Computed values

4H-carborundum, nitrogen incorporated on the carbon sublattice, 4H polytype, hexagonal (h) C site, charge +1, no free-carrier scattering, averaged over directions
functional: r²SCAN + T-matrix and Boltzmann transport
remark: this method missed its lab check on dopants that give free carriers; the defect's scattering is probably a little low
lattice heat conductivity for 1 × 10¹⁷ defects per cubic centimetre at room temperature: 429 W/mK
lattice thermal conductivity κL (300 K, 1e18 defects/cm³): 429 W/mK
300 K lattice thermal conductivity at a defect density of 1E19 cm-3: 427 W/mK
lattice thermal conductivity (LTC) with 1 × 10^20 defects/cm^3 at room temperature: 413 W/mK
κ_lat(300 K) at a defect concentration of 1×10²¹ cm⁻³: 337 W/mK